Simulation summary

According to r2SCAN+rVV10//rev-vdW-DF2, the reaction Rh(Me-amd)(CO)2* → Rh(Me-amd)(CO)* + CO* on Rh(111) precovered with 11.4 Al per nm² (1.57 nm² cell, Me-amd: N,N'-dimethylacetamidinate) (remark: the same calculation in rev-vdW-DF2 missed its lab check on clean surfaces' barriers; the surface itself rearranges; the layer rearranges into a higher form than its reference, and a lower one may exist; an adsorbed state may be short-lived; it may split as it lands; the layer has a lower arrangement that the search missed; the barrier may be far too high, as the path may not begin at the reactant's lowest pose; the search may have missed a lower arrangement of the layer; only an estimate, as no saddle converged; the slab's lower magnetic state isn't used) has an activation energy from the adsorbed reactant of 0.52 eV. According to optB88-vdW//rev-vdW-DF2, the reaction O2* → 2 O* on Ir(211) precovered with 9.1 O per nm² (1.09 nm² cell) (remark: the same calculation in rev-vdW-DF2 missed its lab check on clean surfaces' barriers; the layer rearranges into a higher form than its reference, and a lower one may exist; the layer has a lower arrangement that the search missed; the search may have missed a lower arrangement of the layer) has an activation energy from the adsorbed reactant of 0.19 eV and a reverse activation energy relative to the separately adsorbed products of 1.49 eV. At the optB88-vdW//rev-vdW-DF2 level, *MoO2 → *MoO + *O on Mo(110) predosed with carbon to 7.1 atoms nm⁻² (1.12 nm² surface supercell) (remark: the same calculation in rev-vdW-DF2 missed its lab check on clean surfaces' barriers; the surface itself rearranges; the layer has a lower arrangement that the search missed; the search may have missed a lower arrangement of the layer; may include a further rebuilding of the surface) shows an activation energy from the adsorbed reactant of 1.33 eV. According to r2SCAN+rVV10//rev-vdW-DF2, the reaction Ru(PhEt)(chd)* → Ru(cyclo[C(CH2CH2)CHCHCHCHCH])(chd)* + H* on Ru(10-15) precovered with 11.8 H per nm² (1.69 nm² cell, PhEt: ethylbenzene, chd: 1,3-cyclohexadiene) (remark: the same calculation in rev-vdW-DF2 missed its lab check on clean surfaces' barriers; an adsorbate's ring lies on the surface, and has nearly left its metal) has an activation energy from the adsorbed reactant of 0.87 eV. At the rev-vdW-DF2 level, the reaction Cu(hfac)(vtms)* → Cu(CF3C(O)CC(CF3)O)(vtms)* + H* on Al/Cu-terminated θ-CuAl2(101) (hfac: hexafluoroacetylacetonate, vtms: vinyltrimethylsilane, SiC5H12) (remark: this method missed its lab check; a much lower path may exist) shows an activation energy from the adsorbed reactant of 1.75 eV and a TS energy vs. gas-phase reactant of -0.40 eV. According to RPBE//rev-vdW-DF2, surface decomposition of NiI2* to NiI* + I* on the Al termination of Ni2Al3(10-11) has an activation energy from the adsorbed reactant of 0.03 eV.